Computed values

formula	system	method	remark	core-level Ir 4f7/2 binding energy (from the Fermi level, calibrated to one measured line) [eV]	core-level Ir 4f7/2 binding-energy shift (relative to the substrate's own line) [eV]	initial-state part of the Ir 4f7/2 shift (relative to the substrate's own line) [eV]	final-state (screening) part of the Ir 4f7/2 shift (relative to the substrate's own line) [eV]
bare Ir(111)	surface Ir atom (bonded to 9 Ir, and to Cl of the adsorbate; 0.1 Å above the adsorbate-free surface's top heavy atom) beside intact adsorbed SiMe3Cl, coverage 0.98 per nm²	r2SCAN ΔSCF on r2SCAN+rVV10 geometries	its lab check passed, but had no case like this; at best metastable, as a reacted form is lower	60.51	-0.30	-0.30	0.00